Ti substituting for one Al atom at a depth of 5.8 Å in Al-terminated RuAl(100) by rev-vdW-DF2 => vertical offset of Ti above the highest atoms of the clean substrate -5.78 Å, shift of Ti from its lattice site 0.01 Å, nearest-neighbor Ti–Ru distance 2.61 Å, nearest-neighbor Ti–Al distance 2.98 Å, q_Bader(Ti) 1.33 e, greatest distance moved by a host atom 0.04 Å